DFT results

Compound; Symmetry; Theory; Mean atomic volume [Å^3/atom]
PbCdSeTe; R3m; DFT (PBE); 29.1